clean Si(001)-2×1 at an in-plane strain of +3.0%, reaction SiH3CH3(g) → SiH2CH3* + H* (dissociative adsorption) at the two atoms of one dimer (bare Si and bare Si), 2.51 nm² surface cell by transition-state theory on r²SCAN+rVV10 (remark: this method missed its lab check on barriers) -> log10 of the number of barrier crossings per second per free site from the gas at 1 Torr, 400 °C 4.1, log10 of the number of barrier crossings per second per free site from the gas at 1 Torr, 600 °C 3.6, log10 of the number of barrier crossings per second per free site from the gas at 1 Torr, 800 °C 3.4, log10 of the number of barrier crossings per second per free site from the gas at 1 Torr, 1000 °C 3.2, base-10 logarithm of the rate constant (s⁻¹) at 400 °C, with the adsorbed state as the initial state 10.6, base-10 logarithm of the rate constant (s⁻¹) at 600 °C, with the adsorbed state as the initial state 11.0
adsorbate-free Si(001)-(2×1), reaction SiH4(g) → SiH3* + H* (dissociative adsorption; SiH3 goes to the As atom and H to the Si atom) at the two atoms of one dimer (bare Si and bare As), 2.36 nm² surface cell by transition-state theory on rev-vdW-DF2//r²SCAN+rVV10 (remark: r2SCAN+rVV10 missed its lab check on barriers) -> log10 of the number of barrier crossings per second per free site from the gas at 1 Torr, 400 °C 0.5, log10 of the number of barrier crossings per second per free site from the gas at 1 Torr, 600 °C 1.1, log10 of the number of barrier crossings per second per free site from the gas at 1 Torr, 800 °C 1.6, log10 of the number of barrier crossings per second per free site from the gas at 1 Torr, 1000 °C 1.9
α-cristobalite SiO2(101) with 2.4 OSiMe3 and 2.4 OH per nm², reaction O-H* + HfCl4 → O-HfCl3* + HCl (first ligand exchange), 1.63 nm² surface cell by transition-state theory on r²SCAN+rVV10 (remark: this method missed its lab check on barriers; the products lie above the transition state) -> log10 of the number of barrier crossings per second per free site from the gas at 1 Torr, 200 °C 3.8, log10 of the number of barrier crossings per second per free site from the gas at 1 Torr, 300 °C 3.2, log10 of the number of barrier crossings per second per free site from the gas at 1 Torr, 400 °C 2.8, base-10 logarithm of the rate constant (s⁻¹) at 100 °C, with the adsorbed state as the initial state 5.3, base-10 logarithm of the rate constant (s⁻¹) at 200 °C, with the adsorbed state as the initial state 6.9, base-10 logarithm of the rate constant (s⁻¹) at 300 °C, with the adsorbed state as the initial state 7.9
(2×1) Si0.5Ge0.5(100) with one hydrogen atom chemisorbed on each atom of the surface dimers, etch step (*Ge)Si(OH)3 + H2O(g) → *GeH + Si(OH)4(g) (H2O breaking the last Si-Ge back bond; once the site has reacted with 2 H2O), scission of the 2.39 Å bond at the Si with starting bonds Si-O 1.63, 1.64, 1.64 Å and Si-Ge 2.39 Å, in-plane cell area 1.22 nm² by transition-state theory on rev-vdW-DF2//r²SCAN+rVV10 (remark: r2SCAN+rVV10 missed its lab check on barriers; one random arrangement of the alloy) -> decadic logarithm of the barrier-crossing frequency per vacant site in s⁻¹ from the gas at 1 Torr and 25 °C -11.1, decadic logarithm of the barrier-crossing frequency per vacant site in s⁻¹ from the gas at 1 Torr and 250 °C -5.7, decadic logarithm of the barrier-crossing frequency per vacant site in s⁻¹ from the gas at 1 Torr and 600 °C -2.7, log10 of the forward rate constant (s⁻¹) at 25 °C, starting from the adsorbed reactant -7.0, log10 of the forward rate constant (s⁻¹) at 250 °C, starting from the adsorbed reactant 0.9, log10 of the forward rate constant (s⁻¹) at 600 °C, starting from the adsorbed reactant 5.1